Simulation summary

Compound & Space group & System & Functional & Remark & ¹¹B quadrupolar coupling constant C$_{Q}$ [MHz] & η$_{EFG}$ & Integrated spin magnetization in the atom's Voronoi volume [electrons] & s-projected spin magnetization within the atom's PAW sphere [electrons] & p-projected spin magnetization within the atom's PAW sphere [electrons] \\
\hline
c-boron nitride & - & pair made of a Mg substitutional on B and an interstitial H atom (Mg$_{B}$–H$_{i}$), charge +1, spin 1/2, about Cs symmetry, nucleus: B with 4 N at 1.52 to 1.57 Å, 1.52 Å from the atom with the most spin, mean of 2 alike & hybrid DFT (HSE06) & probably depends on the cell's size & -0.33 & 0.34 & -0.002 & -0.003 & -0.004 \\
HfSiO4 & I41/amd & Al on Si's site next to B on Si's site, charge -1, spin 1/2, about Cs symmetry, nucleus: B with 4 O at 1.45 to 1.62 Å, part of the defect, 1.62 Å from the atom with the most spin & hybrid DFT (HSE06) & - & 1.68 & 0.14 & -0.014 & -0.003 & -0.012 \\
zinc-blende silicon carbide & - & pair made of a B substitutional on Si and a B substitutional on Si (BSi–BSi), 3C polytype, charge -1, spin 1/2, about Cs symmetry, nucleus: B with 4 C at 1.67 to 1.79 Å, part of the defect, 1.67 Å from the atom with the most spin & hybrid DFT (HSE06) & - & -0.54 & 0.69 & -0.006 & -0.004 & -0.011 \\